[LDA] Mn6AlGaC2 (Fm-3m), +1.6% uniaxial strain along [111]: net magnetic moment = 0.75 μB per atom
[r²SCAN] CaS (Fm-3m), on the lattice of SrS: mean distance to the nearest neighbour = 3.024 Å, mean distance from the Ca site to its 6 nearest neighbours = 3.024 Å
[GGA-PBE] monoclinic PdPt3Ge2Si2 (Pm) (remark: doubtful: it includes the strain energy of another functional's geometry): formation energy = -0.52 eV per atom
[PET-MAD-S 1.6+D3(BJ) (machine-learned potential)] orthorhombic KAgAl2F8 (Cmmm): formation energy = -3.31 eV per atom